First-principles data

formula & space group & case & method & remark & result \\
\hline
baddeleyite (ZrO$_{2}$) & - & complex of a substitutional Ga impurity at the Zr site and a substitutional F impurity at the O site, charge -1, spin 1/2, on the O site with 3 Zr at a mean 2.09 Å, about C1 symmetry, nucleus: Zr with 7 O at 2.03 to 2.30 Å, 3.44 Å from the atom with the most spin & DD-PBE0 on HSE06 geometries & this charge is never the stable one & C$_{Q}$(⁹¹Zr) -29.5 MHz; Voronoi spin population of the atom 0.018 electrons \\
HfZrO$_{4}$ & Pc, No. 7 & complex of a substitutional W impurity at the Hf site and a substitutional Al impurity at the Hf site, polar orthorhombic phase, Hf and Zr in alternate (001) planes, charge -2, spin 3/2, about C1 symmetry, nucleus: Zr with 7 O at 2.04 to 2.24 Å, 3.39 Å from the atom with the most spin & hybrid DFT (HSE06) & not checked against measurements & C$_{Q}$(⁹¹Zr) 16.3 MHz; electric field gradient asymmetry parameter 0.74 \\